We ran r2SCAN+D3(BJ) on C16H4Cl4N4 in P-1, no. 2 and found that its length of lattice vector a is 5.755 Å, its unit-cell parameter b is 6.127 Å, its c is 10.38 Å, its density is 1.867 g cm⁻³, its ⟨d_NN⟩ is 1.318 Å and its shortest bond length from H to its first coordination sphere is 1.081 Å.
We ran r²SCAN on HfTa2VO8 in C222 (at 9 GPa) and found that its length of lattice vector a is 5.561 Å, its unit-cell parameter b is 9.589 Å, its c is 5.567 Å, its density is 8.047 g cm⁻³, its ⟨d_NN⟩ is 1.980 Å and its shortest bond length from O to its first coordination sphere is 1.950 Å.
We ran r²SCAN on Mo5Ta2 in R-3m, no. 166 and found that its length of lattice vector a is 4.507 Å, its c is 19.42 Å, its density is 12.27 g cm⁻³ and its ⟨d_NN⟩ is 2.721 Å.
We ran r²SCAN on Ag2Al2NiRh in P4mm, no. 99 (external pressure of 5 GPa) and found that its length of lattice vector a is 2.912 Å, its c is 19.69 Å, its density is 8.575 g cm⁻³, its ⟨d_NN⟩ is 2.572 Å and its Ag-site bond distance averaged over the first neighbor shell is 2.838 Å.
When Ca4N2Se in Cmcm, no. 63 (external pressure of 5 GPa) is calculated with HSE06, the length of lattice vector a is 3.651 Å, the unit-cell parameter b is 11.97 Å, the c is 11.90 Å, the density is 3.414 g cm⁻³, the ⟨d_NN⟩ is 2.438 Å and the shortest bond length from N to its first coordination sphere is 2.330 Å.
When CuAu-ordered InGaSb2 in P-4m2 is calculated with r²SCAN, the length of lattice vector a is 4.480 Å, the c is 6.375 Å, the density is 5.555 g cm⁻³ and the ⟨d_NN⟩ is 2.719 Å.
When Se in R-3m, no. 166 (external pressure of 2 GPa) is calculated with r2SCAN+D3(BJ), the length of lattice vector a is 3.348 Å, the c is 15.11 Å, the density is 5.363 g cm⁻³, the ⟨d_NN⟩ is 2.152 Å, the shortest bond length from Se to its first coordination sphere is 2.152 Å and the first-shell Se bond distance (max.) is 2.152 Å. In the lab, Se (α, blue, hexagonal, P3121) at ambient pressure shows a density of 4.79 g/cm³ (293 K).
When LiNaO6Ta2 in R3, no. 146 (R3-type order, 46% pairs of dissimilar atoms) is calculated with HSE06, the length of lattice vector a is 5.284 Å, the c is 15.05 Å, the density is 6.679 g cm⁻³ and the ⟨d_NN⟩ is 1.980 Å.